Calculated properties

Calculations on technetium on the hafnium site in monoclinic HfO2 (N↑ − N↓ equivalent to 0 μB at q = -3 and 1 μB at q = -4, higher-lying local minimum at q = -3) with HISS (remark: one charge is never the lowest (negative U); a lower electronic state was found; the host also self-traps holes; such values missed their lab check) yield a PL FWHM (0 K, hole capture, initial charge -4) of 0.49 eV.

Calculations on a Rh-on-Si substitution (RhSi) in beta-silicon nitride (μ_tot(q = 0) = 1 μB, μ_tot(q = -1) = 2 μB) with HSE06 (remark: such values missed their lab check) yield a spectral width of the emission at T = 0 K (e⁻ capture, initial q = 0) of 0.53 eV and a PL FWHM (0 K, hole capture, initial charge -1) of 0.49 eV.